Calculated properties

## the gas-phase protolysis MoCl5 + HI → MoCl4I + HCl
r²SCAN-D4//ωB97X-D3(BJ) results
remark: the same calculation in ωB97M-V missed its lab check on transition metals' reaction enthalpies
reaction enthalpy at 298 K: -8.9 kJ/mol

## gas-phase reaction CH2CCHC(CH2)OH → CH2C(OH)CHCCH + H
PBE0-D3(BJ) results
remark: not checked against measurements
reaction enthalpy at 298 K: 339.1 kJ/mol
reaction entropy at 298 K and 1 bar: 118 J/(mol K)

## gas-phase reaction Pb(OEt)2 → PbH(OEt) + MeCHO
r²SCAN-D4//PBE0-D3(BJ) results
remark: not checked against measurements
reaction enthalpy at 298 K: 131.3 kJ/mol

## ligand redistribution TaI$_{5}$(g) + AlH(CH$_{3}$)$_{2}$(g) → TaHI$_{4}$(g) + Al(CH$_{3}$)$_{2}$I(g)
PW6B95-D3(BJ)//ωB97X-D3(BJ) results
remark: not checked against measurements
reaction enthalpy at 298 K: -54.5 kJ/mol

## gas-phase reaction CH2C(NH2)NH2 → CH2CNH + NH3
rev-vdW-DF2//PBE0-D3(BJ) results
remark: not checked against measurements
reaction enthalpy at 298 K: 90.7 kJ/mol

## gas-phase reaction BEt3 + HF → BEt2F + C2H6
ωB97M(2)//PBE0-D3(BJ) results
reaction enthalpy at 298 K: -147.7 kJ/mol

## gas-phase reaction ZnH(NHtBu) → ZnH(NH2) + Me2C=CH2
ωB97M-V//PBE0-D3(BJ) results
remark: not checked against measurements
reaction enthalpy at 298 K: 60.3 kJ/mol
Gibbs energy of reaction at 298 K and 1 bar: 9 kJ/mol
Gibbs energy of reaction at 500 K and 1 bar: -27 kJ/mol
Gibbs energy of reaction at 700 K and 1 bar: -62 kJ/mol

## the gas-phase reaction SiH3N(C(CH3)(NCH3))(CH3) → SiHN(C(CH3)(NCH3))(CH3) + H2
RPBE//PBE0-D3(BJ) results
remark: not checked against measurements
reaction enthalpy at 298 K: 86.3 kJ/mol

## ligand redistribution NbF$_{5}$(g) + AlH$_{3}$(g) → NbHF$_{4}$(g) + AlH$_{2}$F(g)
ωB97M-V//ωB97X-D3(BJ) results
remark: not checked against measurements
reaction enthalpy at 298 K: -29.1 kJ/mol
Gibbs energy of reaction at 100 °C and 1 bar: -37.9 kJ/mol
Gibbs energy of reaction at 200 °C and 1 bar: -40.4 kJ/mol
Gibbs energy of reaction at 300 °C and 1 bar: -42.9 kJ/mol
Gibbs energy of reaction at 400 °C and 1 bar: -45.3 kJ/mol

## gas-phase reaction HfCp2Me2 + HF → HfCp2MeF + CH4
ωB97M-V//PBE0-D3(BJ) results
reaction enthalpy at 298 K: -212.1 kJ/mol
Gibbs energy of reaction at 298 K and 1 bar: -212 kJ/mol
Gibbs energy of reaction at 500 K and 1 bar: -212 kJ/mol
Gibbs energy of reaction at 700 K and 1 bar: -210 kJ/mol

## the gas-phase reaction Al(C2H5)Cl2 → AlHCl2 + C2H4
CCSD(T)//PBE0-D3(BJ) results
remark: the same calculation in ωB97M-V missed its lab check
reaction enthalpy at 298 K: 123.7 kJ/mol

## gas-phase reaction MoO2F2 → MoOF2 + O
r²SCAN-D4//PBE0-D3(BJ) results
remark: not checked against measurements
reaction enthalpy at 298 K: 652.1 kJ/mol